| Crystal | Space group | Case | Functional | Remark | Formation energy [eV] |
|---|---|---|---|---|---|
| Sc6SnSe5 | C2/m, #12 | v_Se[0] (site 3 of 3), 36 atoms per supercell, pure elements as reference | SevenNet-l3i5 (machine-learned potential) | - | 4.07 |
| LiAg3I4 | I-42m | neutral Li interstitial, 32-atom cell, from the pure elements | AM05 | doubtful: it includes the strain energy of another functional's geometry | 0.41 |